Y₂Ni₂Sn (Immm) | r2SCAN meta-GGA | Y-site Vzz: 4.12 ×10²¹ V/m² | η of the EFG at Y: 0.14 | Ni-site Vzz: 5.68 ×10²¹ V/m² | η of the EFG at Ni: 0.62 | magnitude of e²qQ/h at the Ni site: 22.2 MHz | max. NQR freq. (Ni): 11.8 MHz
MnCo₃Ga₂ (P3̄m1) | r2SCAN meta-GGA | Mn-site Vzz: -0.28 ×10²¹ V/m² | η of the EFG at Mn: 0.00 | magnitude of e²qQ/h at the Mn site: 2.27 MHz | max. NQR freq. (Mn): 0.681 MHz
NaAg₂YF₆ (C2/m) | r2SCAN meta-GGA | Y-site Vzz: -2.23 ×10²¹ V/m² | η of the EFG at Y: 0.45
Y₃ZnAl₃Sn₂ (P6̄2m) | r2SCAN meta-GGA | Y-site Vzz: 2.08 ×10²¹ V/m² | η of the EFG at Y: 0.32 | Zn-site Vzz: -1.41 ×10²¹ V/m² | η of the EFG at Zn: 0.00 | magnitude of e²qQ/h at the Zn site: 4.17 MHz | max. NQR freq. (Zn): 1.25 MHz
Cs₂AuBr₇ (I4/mmm) | r²SCAN+rVV10 | Cs-site Vzz: 0.101 ×10²¹ V/m² | η of the EFG at Cs: 0.00 | magnitude of e²qQ/h at the Cs site: 0.0084 MHz | max. NQR freq. (Cs): 0.0018 MHz
Pd4Pt3Ga (C2/m) | r2SCAN meta-GGA | Ga-site Vzz: -5.86 ×10²¹ V/m² | η of the EFG at Ga: 0.15 | magnitude of e²qQ/h at the Ga site: 24.2 MHz | max. NQR freq. (Ga): 12.2 MHz
Sc₅ZrIn₆ (Immm) | r2SCAN meta-GGA | Zr-site Vzz: 0.82 ×10²¹ V/m² | η of the EFG at Zr: 0.78 | magnitude of e²qQ/h at the Zr site: 3.47 MHz | max. NQR freq. (Zr): 0.952 MHz
Zr3Rh4 (R-3) | r2SCAN meta-GGA | Zr-site Vzz: -3.85 ×10²¹ V/m² | η of the EFG at Zr: 0.58 | magnitude of e²qQ/h at the Zr site: 16.4 MHz | max. NQR freq. (Zr): 4.65 MHz
RhAuZn (P6₃/mmc) | r2SCAN meta-GGA | Rh-site Vzz: 1.77 ×10²¹ V/m² | η of the EFG at Rh: 0.00 | Zn-site Vzz: 1.02 ×10²¹ V/m² | η of the EFG at Zn: 0.00 | magnitude of e²qQ/h at the Zn site: 3.02 MHz | max. NQR freq. (Zn): 0.906 MHz
CsCeS2F (P21/m) | r²SCAN+rVV10 | Cs-site Vzz: -3.72 ×10²¹ V/m² | η of the EFG at Cs: 0.03 | magnitude of e²qQ/h at the Cs site: 0.308 MHz | max. NQR freq. (Cs): 0.066 MHz | Ce-site Vzz: 10.4 ×10²¹ V/m² | η of the EFG at Ce: 0.18
TlIF₆ (R3̄m) | r2SCAN meta-GGA | F-site Vzz: 13.3 ×10²¹ V/m² | η of the EFG at F: 0.12
CuAsS (R-3m) | r²SCAN+rVV10 | Cu-site Vzz: 1.79 ×10²¹ V/m² | η of the EFG at Cu: 0.03 | magnitude of e²qQ/h at the Cu site: 9.55 MHz | max. NQR freq. (Cu): 4.77 MHz | As-site Vzz: -3.87 ×10²¹ V/m² | η of the EFG at As: 0.02